First-principles data

C$_{14}$H$_{16}$Ag$_2$F$_6$N$_6$O$_8$S$_2$ (space group C2/m, monoclinic); r2SCAN+rVV10 shifted to the HSE06 gap; refractive index at 589 nm (at 7° from c) 1.63; refractive index at 589 nm (along b) 1.76; refractive index at 589 nm (nearly perpendicular to the bc plane) 1.80
Na2TlCeBr6 (space group R3); r2SCAN+U shifted to the HSE06 gap; refractive index at 589 nm (across c) 1.74; refractive index at 589 nm (along c) 1.72
MgBr$_2$·4H$_2$O (space group P2$_1$/c, monoclinic); r2SCAN+rVV10 shifted to the HSE06 gap; refractive index at 589 nm (along b) 1.59; refractive index at 589 nm (along c) 1.65; refractive index at 589 nm (perpendicular to the bc plane) 1.66
Tl4CeSe4 (space group C2/m); r2SCAN+rVV10 shifted to the HSE06 gap; refractive index at 589 nm (nearly perpendicular to the ab plane) 3.60; refractive index at 589 nm (along b) 3.69; refractive index at 589 nm (at 4° from a) 3.87
ordered Cs$_{0.5}$Na$_{0.5}$TlBr$_4$ (space group I$\bar{4}$, tetragonal); r2SCAN+rVV10 shifted to the HSE06 gap; refractive index at 589 nm (across c) 2.08; refractive index at 589 nm (along c) 2.03
H$_3$LiZn (space group P2$_1$/m, monoclinic); r2SCAN+rVV10 shifted to the HSE06 gap; refractive index at 589 nm (at 21° from c) 1.91; refractive index at 589 nm (at 14° from a) 1.97; refractive index at 589 nm (along b) 2.08
C$_7$H$_5$BrN$_2$S (space group P$\bar{1}$, triclinic); r2SCAN+rVV10 shifted to the HSE06 gap; refractive index at 589 nm (at 24° from c) 1.66; refractive index at 589 nm (nearly perpendicular to the bc plane) 1.87; refractive index at 589 nm (at 19° from b) 2.02
BaGeS$_2$ (space group Pmc2$_1$, orthorhombic); r2SCAN+rVV10 shifted to the HSE06 gap; refractive index at 589 nm (along a) 4.08; refractive index at 589 nm (along b) 3.01; refractive index at 589 nm (along c) 2.79
CsLuTe$_2$ (space group P6$_3$/mmc, hexagonal); r2SCAN+rVV10 shifted to the HSE06 gap; refractive index at 589 nm (across c) 2.78; refractive index at 589 nm (along c) 2.63
FO$_6$P$_2$Sb (space group C2/c, monoclinic); r2SCAN shifted to the HSE06 gap; refractive index at 589 nm (along b) 1.65; refractive index at 589 nm (perpendicular to the ab plane) 1.69; refractive index at 589 nm (along a) 1.71
TlPbGaS3 (space group Cmcm); r2SCAN shifted to the HSE06 gap + SOC; refractive index at 589 nm (along a) 3.47; refractive index at 589 nm (along b) 3.32; refractive index at 589 nm (along c) 3.44
F$_6$MgNi (space group R$\bar{3}$, rhombohedral); r2SCAN+U shifted to the HSE06 gap; refractive index at 589 nm (across c) 1.79; refractive index at 589 nm (along c) 1.81
C$_{30}$H$_{26}$N$_4$S$_4$ (space group P$\bar{1}$, triclinic); r2SCAN+rVV10 shifted to the HSE06 gap; refractive index at 589 nm (at 19° from b) 1.80; refractive index at 589 nm (at 36° from a) 2.02; refractive index at 589 nm (at 33° from c) 2.06
bismuth sulfide (space group R$\bar{3}$m, rhombohedral); r2SCAN+rVV10 shifted to the HSE06 gap; refractive index at 589 nm (across c) 4.51; refractive index at 589 nm (along c) 4.27
EuTaO4 (space group P2/c); r2SCAN shifted to the HSE06 gap; refractive index at 589 nm (at 15° from c) 2.01; refractive index at 589 nm (along b) 2.04; refractive index at 589 nm (at 22° from a) 2.12
Cl$_8$Ge$_2$MgPb (space group P$\bar{1}$, triclinic); r2SCAN shifted to the HSE06 gap + SOC; refractive index at 589 nm (at 39° from a) 2.02; refractive index at 589 nm (at 37° from b) 2.07; refractive index at 589 nm (at 20° from c) 2.10